## Cd3AsI3 (Pm), Al substituting for Cd (site 3 of 3), 1 in 12
r2SCAN results
substitution energy: 0.92 eV

## Ni₂Nb(0 0 1) (I4/mmm, No. 139), 11.7 Å film
r2SCAN results
remark: doubtful: the average over energy may be far from the value at the Fermi level itself, and can even change the other way
density of states within about 0.2 eV of the Fermi level: 0.727 states/eV per atom

## PdZr₆Te₂ (P6̄2m, No. 189)
HSE06 results
density of states within about 0.2 eV of the Fermi level: 0.398 states/eV per atom

## AuPd₂Ca₃ (Cmmm, No. 65), neutral Au-site vacancy (V_Au), 24-atom cell
r2SCAN results
density of states within about 0.4 eV of the Fermi level: 0.361 states/eV per atom

## Pb₄SeTeS₂ (Cmmm, No. 65)
AM05 results
volume: 28.6 Å³ per atom

## AgPt₇ (Fm3̄m, No. 225), neutral Pt on the Ag site (Pt_Ag), 32-atom cell
r2SCAN results
density of states within about 0.4 eV of the Fermi level: 1.259 states/eV per atom

## Sn₅SrTe₆(0 1 0) (C2/m, No. 12), 13.5 Å film
HSE06 results
ionization energy: 4.98 eV

## BiSF (P6₃mc, No. 186), neutral F-site vacancy (V_F), 24-atom cell
PBEsol results
remark: doubtful
net spin moment of the cell: 0.089 μB
largest spin moment on one atom: 0.021 μB

## In₂Au₅Sb₂(112̄0) (P3̄m1, No. 164), 4.1 Å film
r2SCAN results
mean distance to the nearest neighbour: 2.757 Å
distance between the film's outermost nuclei: 2.902 Å
shortest distance between two atoms: 2.747 Å

## AlAg₄Sc₅(1 1 0) (P4/mmm, No. 123), 4.8 Å film
HSE06 results
density of states within about 0.2 eV of the Fermi level: 0.797 states/eV per atom

## VTaGe (Pnma, No. 62)
PET-OMAD-S (machine-learned potential) results
bulk modulus: 192 GPa

## rutile iridium dioxide, substitutional Pb impurity at the Ir site (Pb_Ir), 1 in 8
OFR2 results
remark: doubtful: it includes the strain energy of another functional's geometry
substitution energy: 0.72 eV